crystal, space group, theory, remark, enthalpy of formation [eV atom⁻¹]
Hf6MoAl, "I4/mmm, #139", r²SCAN, -, -0.12
Cd4ZnTe5, "I-4, #82", HSE, -, -0.60
Mg2ZnCd2HgTe6, "Cm, #8", PET-OMat-S+D3(BJ) (machine-learned potential), -, -0.45
LaYMg5Cd, "P4/mmm, #123", GAM, -, -0.11
Sr2MgV2O8, "R-3m, #166", r²SCAN, -, -2.91
Pb6Sn2Te3SSe4, "Cm, #8", SevenNet-0 (machine-learned potential), -, -0.48
ZrPd2Sb, "P6_3/mmc, #194", GGA-PBEsol, -, -0.72
MoRu3Al2, Cmmm, r2SCAN+rVV10, doubtful: it includes the strain energy of another functional's geometry, -0.56
BiNbO4, I41/a, GGA-PBEsol, -, -2.21
Ti2NbSi2, "P4/mbm, #127", GGA-PBEsol, -, -0.83
Y4AuCu2Zn, R-3m, GGA-PBEsol, -, -0.42
Y3Ga2Ge2, C2/m, AM05, doubtful: it includes the strain energy of another functional's geometry, -0.80